Relaxed structures from a DFT study of MoO2Cl2 adsorbed on AlN(10-10), with one F on each top Al and one H on each top N

They can include metastable forms and reference structures, such as a clean host or a free molecule. Learned potentials proposed many of the starting structures, and made any amorphous part.

A slab (Al48Cl2F12H12MoN48O2), relaxed in r2SCAN+rVV10 with the first 60 atoms held:
125
Lattice="10.556 0 0 -4.6852 8.7729 0 0 0 33" pbc="T T F"
F 1.662 0.183 5
F 4.399 1.645 5
F 7.137 3.107 5
F -0.681 4.57 5
F 2.057 6.031 5
F 4.794 7.494 5
H 8.136 1.237 5.637
H 0.318 2.699 5.636
H 3.056 4.161 5.636
H 5.794 5.623 5.637
H -2.025 7.085 5.637
H 0.713 8.548 5.637
Al 1.38 0.71 6.552
N 8.307 0.917 6.597
Al 4.118 2.172 6.552
N 0.489 2.379 6.597
Al 6.856 3.635 6.552
N 3.227 3.841 6.597
Al -0.963 5.097 6.552
N 5.964 5.304 6.597
Al 1.775 6.559 6.552
N -1.854 6.766 6.597
Al 4.513 8.021 6.552
N 0.884 8.228 6.597
Al 6.636 0.751 7.45
Al -1.182 2.213 7.45
Al 1.556 3.675 7.45
Al 4.294 5.137 7.45
Al -3.524 6.599 7.45
Al -0.787 8.061 7.45
N 3.015 0.944 7.467
N 5.753 2.406 7.467
N -2.066 3.868 7.467
N 0.672 5.33 7.467
N 3.41 6.792 7.467
N -4.408 8.254 7.467
N 6.924 0.213 9.236
N -0.894 1.675 9.236
N 1.843 3.137 9.236
N 4.581 4.599 9.236
N -3.237 6.062 9.236
N -0.499 7.524 9.236
Al 0 0 9.25
Al 2.738 1.462 9.25
Al 5.476 2.924 9.25
Al -2.342 4.386 9.25
Al 0.395 5.848 9.25
Al 3.133 7.311 9.25
Al 5.278 0.001 10.14
Al 8.015 1.463 10.14
Al 0.197 2.925 10.14
Al 2.935 4.387 10.14
Al 5.673 5.849 10.14
Al -2.146 7.311 10.14
N 1.646 0.213 10.15
N 4.383 1.675 10.15
N 7.121 3.137 10.151
N -0.697 4.6 10.151
N 2.041 6.062 10.15
N 4.779 7.524 10.15
Al 1.369 0.731 11.939
N 8.291 0.944 11.93
Al 4.109 2.196 11.938
N 0.475 2.406 11.93
Al 6.844 3.655 11.942
N 3.213 3.869 11.93
Al -0.974 5.118 11.941
N 5.95 5.329 11.93
Al 1.765 6.58 11.941
N -1.868 6.792 11.93
Al 4.499 8.041 11.938
N 0.871 8.254 11.93
Al 6.646 0.731 12.833
N 3.019 0.945 12.834
Al -1.171 2.192 12.83
N 5.753 2.406 12.846
Al 1.567 3.655 12.83
N -2.065 3.868 12.844
Al 4.305 5.118 12.833
N 0.672 5.329 12.844
Al 7.041 6.579 12.828
N 3.41 6.793 12.846
Al -0.774 8.042 12.828
N 6.144 8.252 12.835
Al 10.54 0.016 14.617
N 6.922 0.212 14.617
Al 2.734 1.484 14.617
N 9.66 1.674 14.614
Al 5.465 2.944 14.634
N 1.845 3.138 14.614
Al -2.352 4.404 14.629
N 4.583 4.6 14.617
Al 0.387 5.866 14.629
N -3.234 6.058 14.614
Al 3.123 7.33 14.634
N -0.498 7.52 14.613
N 1.658 0.189 15.43
Al 8.025 1.441 15.53
N 4.399 1.648 15.481
Al 0.212 2.898 15.528
N 7.137 3.11 15.481
Al 2.948 4.367 15.53
N -0.681 4.57 15.486
Al 5.687 5.83 15.533
N 2.055 6.034 15.481
Al -2.139 7.301 15.508
N 4.793 7.496 15.482
Al 0.601 8.752 15.533
H 1.493 0.498 16.393
H 4.201 1.935 16.447
H 6.963 3.431 16.441
H -0.847 4.88 16.449
H 1.885 6.356 16.441
H 4.664 7.82 16.448
F 8.297 0.941 17.093
F 0.482 2.392 17.094
F 3.212 3.863 17.093
F 5.985 5.283 17.078
F -1.872 6.806 17.089
F 0.891 8.2 17.078
O 2.928 0.714 18.135
O -4.147 8.204 18.15
Mo -2.864 8.694 19.127
Cl -1.937 6.985 20.242
Cl 1.045 1.386 20.625
